{"formula": "RuCoCuAl", "sg": "P4mm, no. 99", "case": "+6.75% [001]/[110] shear strain", "xc": "r²SCAN", "electronic DOS in a window of about ±0.2 eV centered on the Fermi energy [states/eV per atom]": 0.740, "average v_F [10⁵ m/s]": 3.172, "spin polarisation in the vicinity of the Fermi level [%]": -63.75, "largest atomic spin magnetic moment [μ_B]": 1.343, "E(ε) − E(0) [meV atom⁻¹]": 25.33, "shear stress [GPa]": 9.786}
{"formula": "PdAgBr6", "sg": "C2/m, no. 12", "case": "(001) plane strained biaxially by +1%", "xc": "r2SCAN+D3(BJ)", "electronic DOS in a window of about ±0.2 eV centered on the Fermi energy [states/eV per atom]": 0.350, "E(ε) − E(0) [meV atom⁻¹]": 0.390, "average in-plane stress (tensile positive) [GPa]": 0.260}